Calculated properties

Q: What does r²SCAN give for MgYTl (P-62m)?
A: The DOS within ~0.2 eV of EF is 0.174 states/eV per atom.

Q: What does HSE06 give for a (101) slab of Y5Cu4Al (#123) (film 10.1 angstroms in thickness) (remark: doubtful)?
A: The DOS within ~0.2 eV of EF is 0.634 states/eV per atom.

Q: What does MS1 give for CuZn3Ga (#63)?
A: The DOS within ~0.2 eV of EF is 0.202 states/eV per atom.

Q: What does PBEsol give for the (10-10) surface of Y6GaAs2 (P-62m) (20.3 Å film)?
A: The DOS within ~0.2 eV of EF is 1.329 states/eV per atom.